Simulation summary

When Ca2Co3Ge5 (C2/c) is calculated with DFT (r2SCAN), the heat of formation is -0.36 eV per atom.